Calculated properties

| Compound | Space group | System | Functional | Remark | Result | lab value |
|---|---|---|---|---|---|---|
| amorphous In-Ga-Zn oxide (In:Ga:Zn = 3:2:1) | - | O atom (bonded to 3 In; 3.55 Å from the defect) at interstitial H (charge -1; as a hydroxyl; nearest metals Zn at 2.4 Å, Ga at 2.4 Å, Ga at 2.5 Å, Ga at 2.7 Å and In at 2.9 Å) | r2SCAN | such values missed their lab check; a learned potential made the glass; metals trap two of the electrons, and in HSE06 such forms are almost never as stable as charge +1; includes a lasting rearrangement of the glass | quadrupole coupling C_Q of ¹⁷O 3.85 MHz; field-gradient asymmetry η 0.39 | - |
| otherwise clean GaP(001)-2×4 with mixed dimers | - | reaction PH3(g) + Cl* → PH2* + HCl(g) (exchange with a surface group; the molecule's H atom bonds to the surface group's Cl atom, and the rest of the molecule stays on the surface) at a surface Ga atom, adsorbate on an adjacent P: H, cell area: 2.36 nm² | r2SCAN+rVV10 | charges from the smooth valence density | Bader charge of the reacting Ga atom at the transition state 0.44 e; Bader charge of the reacting Cl atom at the transition state -0.46 e; Bader charge of the reacting P atom at the transition state 0.58 e; Bader charge of the reacting H atom at the transition state 0.34 e | - |
| dissociation of aqueous [Mn(C2O4)(H2O)4] into H⁺ and [Mn(C2O4)(OH)(H2O)3]⁻ | - | ligand, in any protonation state: oxalate | PBE0-D3(BJ)/SMD//B3LYP-D4 with no outer waters and a literature proton hydration energy | the same calculation in ωB97M-V/SMD missed its lab check; the method's mean absolute error on like measurements is 4.1 log units | pKa at 25 °C 14.1 | - |
| pristine monoclinic HfO2(001) | - | F atom (bonded to Hf of the surface) of reacted MoF6 (split into F4Mo (on Hf and O) and 2 × F (on Hf)), adsorbed at an areal density of 0.95/nm² | HSE06 ΔSCF on r2SCAN+rVV10 geometries | its lab check passed, but had no case like this; the surface is metastable, as it has a lower form; other products may be lower | core-level F 1s binding energy (from the vacuum level of the adsorbate-free surface, calibrated to one measured line) 689.68 eV | - |
| cubic Rh(311) surface | Fm-3m, #225 | 16.0 Å slab model cut between planes separated by 1.15 Å, atomic positions optimized in a (1×1) cell | r2SCAN | r2SCAN probably overstates the clean faces' magnetism | work function 4.78 eV | Rh (Fm-3m): work function 4.9 eV (polycrystal, Richardson fit with A = 100, thermionic emission) |
| cubic AlAs | - | Be_{Al}–Te_{As} pair, C3v-symmetric defect, net charge 0 | r2SCAN | - | mean distance from Be to 3 As neighbours (for the defect's Be, 64-site cell, one k-point) 2.275 Å; net spin moment 0 μB | - |
| thermal atomic layer deposition of Mo on Mo(321) using Mo((CH3)3CN)2(N(CH3)2)2 followed by Al(CH3)3 | - | doses: 10 Pa for 2 s then 100 Pa for 10 s, with 5 s purges | a mean-field microkinetic model on rev-vdW-DF2 (worse than guessing on published processes) | this model missed its lab check; every site acts as a step edge in the model; the model has no sink for the precursor's carbon, so any that stays limits growth; saturation is unsure, as dense layers rebuild the surface; no growth of Mo, with solid C favoured; that may be false, as this functional puts deposition too far uphill | net Mo growth per cycle (200 °C) 0.00 atoms/nm² | - |
| single-atom Al adsorbate on free-standing puckered SnSe monolayer | - | - | r2SCAN+rVV10 | not checked against measurements | formation energy when neutral (from fcc Al) 1.85 eV | - |
| Ta2C | P-3m1 | interstitial Cl, most stable site, Cl taken from HCl with release of H2 | RPBE on rescaled r2SCAN geometries | not checked against measurements; the lowest interstitial has a host atom off its site, which may take a high barrier to reach; in the undisturbed crystal it would dissolve less, bind to vacancies more strongly and perhaps move faster | solution energy (without zero-point energy) 5.73 eV; solution energy (with zero-point energy from r2SCAN) 5.75 eV | - |
| HfSiO4 | I41/amd | F on O's site next to interstitial H, charge -1, spin 1/2, about C1 symmetry, nucleus: Si with 4 O at 1.62 to 1.63 Å, 2.98 Å from the atom with the most spin | r2SCAN on HSE06 geometries | this charge is never the stable one; the isotropic part lacks core polarization | isotropic ²⁹Si hyperfine coupling a -8.94 MHz; axial ²⁹Si hyperfine coupling b (A∥ = a + 2b) -0.28 MHz | - |
| gas-phase protolysis Pt(CH3)3Cp + PH3 → Pt(CH3)2(PH2)Cp + CH4 | - | - | PBE0-D3(BJ)//ωB97X-D3(BJ) | the same calculation in ωB97M-V missed its lab check on transition metals' reaction enthalpies | reaction enthalpy at 298 K -91.7 kJ/mol | - |
| MeOH adsorbed on β-Si3N4(0001) with 6.0 Cl and 6.0 NH per nm² | - | associative (non-dissociative) adsorption at 0.67 nm⁻² | RPBE-D3//r2SCAN+rVV10 | not checked against measurements | adsorption energy (negative if bound) -0.22 eV | - |
| NH3-mediated Si–N bond hydrolysis in Si(CH3)(OH)2–NHSiH3 (SiCN cluster model) in water | - | 3 additional explicit H₂O, etchant at 1 mol L⁻¹, associative reaction path | ωB97M-V/SMD//B3LYP-D4 | this method missed its lab check; in ωB97M-V/SMD it lies below a neighboring minimum, so is no barrier from that side | Gibbs energy of the third transition state relative to the separated reactants (Si-N breaks, 25 °C) 39.8 kJ/mol | - |
| α-quartz SiO2 | P3221, #154 | P_{Si}–S_{O} pair, charge 0, spin 1/2, about C1 symmetry, nucleus: O with 1 P at 1.63 Å and 1 Si at 1.64 Å, 1.63 Å from the atom with the most spin | r2SCAN on HSE06 geometries | this charge is never the stable one | quadrupole coupling eQVzz/h of ¹⁷O -5.77 MHz; net spin on the atom (in its Voronoi cell) 0.150 electrons | - |
| Si2H6* → SiH3SiH2* + H* step on Co/Si-terminated CoSi(100) carrying 3.2 preadsorbed N,N'-dimethylacetamidinate (Me-amd) ligands per nm² | - | 1.56 nm² cell, Me-amd: N,N'-dimethylacetamidinate | r2SCAN+rVV10//rev-vdW-DF2 | not checked against measurements; it may split as it lands; the layer rearranges into a lower form than its reference; the layer has a lower arrangement that the search missed; the slab's lower magnetic state isn't used | reaction energy (each species adsorbed separately) -0.02 eV | - |
| outward hopping of B at the Si termination of NiSi2(111) | - | 2.0 B/nm², most stable site at 2.58–5.16 Å depth → most stable site at depth ≤ 2.58 Å | r2SCAN+rVV10 on rescaled rev-vdW-DF2 geometries | not checked against measurements; the saddle leads to a state with a displaced host atom; not the effective barrier, as the route passes a lower minimum that would trap the atom | energy of the saddle point relative to the starting site (without zero-point energy) 0.20 eV | - |
| amorphous In-Zn oxide (In:Zn = 1:1) | - | O atom (neighbours Zn at 1.92 Å (which has 4 O), Zn at 1.98 Å (4 O), In at 2.12 Å (5 O), In at 2.53 Å (5 O); 2.38 Å from the defect) at an O vacancy with one H 4.1 Å away (charge -1; as H on metal; the missing O was bonded to 2 In and 2 Zn; the metals nearest to the vacant site are Zn at 1.6 Å, In at 1.8 Å, In at 2.5 Å, In at 3.1 Å and Zn at 3.3 Å) | LAK ΔSCF on r2SCAN geometries | not checked against measurements; a learned potential made the glass; metals trap two of the electrons, and in HSE06 such forms are almost never as stable as charge +1; without the cell's charged background, about 0.2 eV higher per unit of positive charge | core-level O 1s binding-energy shift (relative to its element's mean in the defect-free film) -0.54 eV | - |
| amorphous oxide with a metal composition of In:Ga:Zn = 3:1:2 | - | Zn atom (bonded to 3 O and 1 H; to 4 O without the defect; 1.87 Å from the defect) at an O vacancy with one H 2.8 Å away (charge -1; as H on metal; the missing O was bonded to 2 In, 1 Ga and 1 Zn; the metals nearest to the vacant site are In at 1.5 Å, In at 2.1 Å, Zn at 2.2 Å, Ga at 2.2 Å and Ga at 3.4 Å) | HSE06 on r2SCAN geometries | such values missed their lab check; a learned potential made the glass; metals trap two of the electrons, and in HSE06 such forms are almost never as stable as charge +1 | quadrupole coupling C_Q of ⁶⁷Zn 35.5 MHz | - |
| (111)-oriented BaF2 surface | - | reaction Ba* + CO(g) → Ba(CO)* at a top Ba atom (originally bonded to 7 F), 1.48 nm² slab cell | HSE06-D3(BJ)//r2SCAN+rVV10 | not checked against measurements | reaction energy of the ligand's uptake -0.21 eV | - |
| Ge-doped monoclinic Hf0.75Zr0.25O2 (P21/c) with 6.25% of cation sites substituted | - | stress-free, Hf23Zr7Ge2O64 SQS supercell, one configuration | HSE06 on r2SCAN+rVV10 geometries | not checked against measurements | highest filled level relative to the polar Pca21 phase's (aligned at the anions) 0.07 eV; lowest empty level relative to the polar Pca21 phase's (aligned at the anions) -0.26 eV | - |
| amorphous InGaZnO4 with 6.9 OH per nm² | - | C atom (bonded to 3 H and C) of intact adsorbed Pt(MeCp)Me3, coverage 0.86 per nm² | r2SCAN+rVV10 | one small patch, and a learned potential made the glass; the surface is metastable, as it has a lower form; partly dissociated, with a bond stretched by over 18%; a bond of the surface opens | bond length C-H 1.09 Å; bond length C-C 1.49 Å; height above the adsorbate-free surface's top heavy atom 2.7 Å | - |
| orthorhombic PtSi | Pnma, #62 | freestanding (001) thin film (t = 1.79 nm), 24 atomic layers, Si termination top and bottom, bulk-truncated d_12(Si–Pt) = 0.66 Å | RPBE on rescaled r2SCAN geometries | - | density of states at the Fermi level 0.252 states/(eV atom) | - |
| gas-phase dissociative ionization e⁻ + CoCp(CO)(CNMe) → CoCp(CNMe)⁺ + CO + 2 e⁻ | - | CNMe: methyl isocyanide | PBE0-D3(BJ)//ωB97X-D3(BJ) | not checked against measurements; the double hybrid and the other functionals disagree | thermochemical threshold energy at 0 K 7.40 eV | - |
| orthorhombic Hf0.5Zr0.5O2 thin film between (111)-oriented TiN electrodes, with 5.6 additional oxygen atoms per square nanometer | - | interstitial F (1.6 Å into the electrode from the electrode's outer plane that the polarization points towards; nearest its centre are F at 0.0 Å, Ti at 2.1 Å and Ti at 2.1 Å) in a stack | PBEsol on r2SCAN geometries | atoms' shifts narrowly missed their lab check; one small model of the interface; the oxide has a head-to-head domain wall; includes a wider rearrangement of the stack; atoms move off their sites; the defect has rebonded away from its first site | initial-state Ti 2p binding-energy shift caused by the defect (one atom 2.8 Å from the defect's centre) -0.07 eV; initial-state N 1s binding-energy shift caused by the defect (mean over 2 atoms 3.0 Å from the defect's centre, the lower in value of 2 sorts there) 0.06 eV; initial-state N 1s binding-energy shift caused by the defect (one atom 3.0 Å from the defect's centre, the higher in value of 2 sorts there) 0.12 eV; initial-state N 1s binding-energy shift caused by the defect (one atom 3.1 Å from the defect's centre, the lower in value of 2 sorts there) 0.07 eV; initial-state N 1s binding-energy shift caused by the defect (one atom 3.1 Å from the defect's centre, the higher in value of 2 sorts there) 0.20 eV; initial-state Ti 2p binding-energy shift caused by the defect (one atom 3.2 Å from the defect's centre) 0.11 eV | - |